Crystal, Symmetry, System, Functional, Remark, Result, expt.
Zr2N, I41/amd, -, HSE06 hybrid DFT, doubtful: it includes the strain energy of another functional's geometry, formation energy per atom -1.34 eV/atom, -
Si6CGe5, C222, "Al substituting for Si (next to 1 C), 1 in 12", HSE06 hybrid DFT, doubtful, energy of substitution 0.15 eV, -
Hg₂InAlCl₄ (mercury indium aluminum chloride), Cm, "substitutional Ga on the In site, 1 in every 4 substituted", HSE06 hybrid DFT, -, calculated widest gap in the density of states around EF 1.481 eV; calculated HOMO-LUMO gap 1.481 eV, -
Co-Cu-Ag-Al compound Co₆Cu₂AgAl₆, Fmmm, -, DFT (PBEsol), -, cell volume per atom 12.3 A^3/atom, -
Ge₂Si₃C₂, R3m, -, GFN1-xTB (tight binding), -, DOS within ~0.4 eV of EF 0.151 states/eV per atom, -
Fe2Ir, C2/m, "(110) surface, 5.3 Å film", HISS, doubtful: it includes the strain energy of another functional's geometry, surface formation energy 2.22 J m-2, -
Pd-Al compound PdAl₂, -, "(110) slab, thickness ≈ 15 Å, Cd substituted for the outermost Al", rMGGAC, -, electron work function 4.06 eV, -
La₂FeMoCu₂Al₁₀, C2, -, r2SCAN meta-GGA, -, DOS within ~0.4 eV of EF 0.430 states/eV per atom; near-EF spin polarization -10.05 %, -
Mg2FeGa3, P63/mmc, "(10-10) surface, 4.5 Å film", r2SCAN meta-GGA, doubtful, near-EF spin polarization 7.46 %, -
ordered Si₀.₅Ge₀.₅, Pnnm, "(100) slab, H-terminated 11.1 Å slab", WC, -, VBM depth below vacuum 4.78 eV, -
Ba6PtS5, C2/m, "(010) surface, 13.4 Å film", DFT (PBEsol), -, surface formation energy 0.71 J m-2, -
Co, Fm3̄m, "(111) slab, film thickness 8.0 Å", MVS, -, calculated energy band gap 0.00 eV, "bulk Co (A1, Fm-3m): band gap 0 eV (metallic, no gap)"
SnGe11, P1, "Sb substituting for Ge (site 9 of 11), 1 in 33", r2SCAN meta-GGA, -, energy of substitution 0.82 eV, -
Nb-Ir-Co compound Nb₂IrCo₃, P6₃/mmc, "(101̄0) slab, film thickness 4.1 Å", HSE06 hybrid DFT, -, DOS within ~0.2 eV of EF 0.666 states/eV per atom, -
Cs₂HgF₄ (cesium mercury fluoride), I4/mmm, "(001) slab, film thickness 7.1 Å", HSE06 hybrid DFT, -, surface formation energy 0.13 J m-2, -
Pt-Zn compound PtZn₃, Pmmn, "(100) slab, film thickness 6.5 Å", r2SCAN meta-GGA, -, surface formation energy 1.10 J m-2, -